ZnIn$_{2}$GeN$_{4}$ (space group I-42m) was studied in DFT-r2SCAN, where its maximum squared thickness-shear coupling factor equals 3.4 %, its maximum effective transverse piezoelectric coefficient e$_{31}$,f equals 0.64 C/m² and its maximum energy harvesting figure of merit equals 3.7 GPa.
Within r2SCAN+rVV10 and r2SCAN, SrCaZnSb2 (space group Cmc21) is found to have a maximum squared thickness-shear coupling factor of 9.3 %, a maximum effective transverse piezoelectric coefficient e$_{31}$,f of 0.87 C/m² and a maximum energy harvesting figure of merit of 3.9 GPa.